Computed values

* InGaSeTe (space group P-6m2), Sn substituting for Ga, under -0.5% of biaxial strain in the (0001) plane (on the ordered crystal's own axes), 1 in 8: PBE+D3(BJ) substitutional energy 1.0 eV
* Ge$_3$Si (space group P3m1), substitutional Al on the Ge site (site 2 of 6), sublattice concentration 1/24: DFT (LDA) substitutional energy 0.5 eV
* Ga$_3$AlN$_4$ (space group P3m1), substitutional P on the N site (site 1 of 4), sublattice concentration 1/16: MACE-MPA-0 (machine-learned potential) substitutional energy 3.0 eV
* Ge$_3$Si$_5$ (space group P3m1), substitutional P on the Ge site (site 3 of 3), sublattice concentration 1/12: MACE-MPA-0 (machine-learned potential) substitutional energy -0.2 eV
* ZrTiH2 (space group Pmmm), Hf substituting for Ti, 1 in 8: PET-OMat-S (machine-learned potential) substitutional energy -0.1 eV
* Pb$_4$SSe$_2$Te (space group Pmmm), substitutional P on the S site, sublattice concentration 1/4: DFT-r2SCAN (remark: doubtful) substitutional energy 1.9 eV
* 2H-SnS2 (space group P-3m1), Br substituting for S, under +1.6% of biaxial strain in the (0001) plane, 1 in 18: DFT (LDA) (remark: doubtful: it includes the strain energy of another functional's geometry) substitutional energy -0.3 eV
* NbWS$_3$Se (space group P3m1), substitutional Mo on the Nb site, sublattice concentration 1/4: PW91 (remark: doubtful: it includes the strain energy of another functional's geometry) substitutional energy 0.4 eV
* SiGe (space group Amm2), substitutional Ga on the Si site (next to 4 Ge), -1.2% equibiaxial strain in (100) ∥ cubic {110}, replacing 1 in every 16: DFT (LDA) (remark: doubtful: it includes the strain energy of another functional's geometry) substitutional energy 0.3 eV
* Fe2CoNi3B6 (space group Amm2), Pd substituting for Ni (site 2 of 2), 1 in 6: PW91 (remark: doubtful: it includes the strain energy of another functional's geometry) substitutional energy 1.2 eV
* WCrAl$_{10}$ (space group P312), substitutional Ge on the Al site (site 2 of 5), sublattice concentration 1/30: DFT-PBEsol (remark: doubtful: it includes the strain energy of another functional's geometry) substitutional energy 0.7 eV
* CoPtSi$_2$ (space group Pmc2$_1$), substitutional Fe on the Co site, sublattice concentration 1/8: DFT-PBE substitutional energy 0.3 eV
* CaCo$_2$O$_4$ (space group Cmcm), substitutional H on the O site (next to 4 Co), sublattice concentration 1/24: DFT (LDA) substitutional energy 2.7 eV
* In$_5$GaP$_6$ (space group Pm), substitutional Ge on the In site (site 1 of 5), sublattice concentration 1/10: PBE+D3(BJ) (remark: doubtful: it includes the strain energy of another functional's geometry) substitutional energy 1.0 eV
* PdZnAl$_4$ (space group I422), substitutional Sn on the Zn site, sublattice concentration 1/4: PW91 (remark: doubtful: it includes the strain energy of another functional's geometry) substitutional energy 1.2 eV
* Nb$_3$AlCN$_3$ (space group Pmm2), substitutional B on the C site, sublattice concentration 1/4: DFT-r2SCAN substitutional energy 0.7 eV